{"formula": "AgAu3Hg4Se4", "sg": "#2", "xc": "DFT (PBEsol)", "ρ_calc [g/cc]": 9.827, "average nearest-neighbor distance [Å]": 2.478, "lattice constant a [Å]": 6.254, "cell parameter along the b axis [Å]": 7.003, "unit-cell parameter c [Å]": 7.531, "mean interatomic distance between selenium and its 3 nearest neighbouring atoms [Å]": 2.482}
{"formula": "PtS", "sg": "#84", "case": "B at the Pt position (site 1 of 3), 1 out of 16", "xc": "DFT-LDA", "computed occupied-unoccupied gap [eV]": 0.000}
{"formula": "MgPbSSe", "sg": "P2/m", "case": "neutral Pb-on-S antisite, 32-atom cell, from the pure elements", "xc": "vdW-DF-C09", "remark": "doubtful: it includes the strain energy of another functional's geometry", "formation energy [eV]": 4.2}
{"formula": "SbSnPS6", "sg": "R3", "case": "Pb substituting for Sb, 1 in 4", "xc": "DFT-LDA", "computed largest eigenvalue gap in the neighborhood of the Fermi level [eV]": 0.261, "computed occupied-unoccupied gap [eV]": 0.000}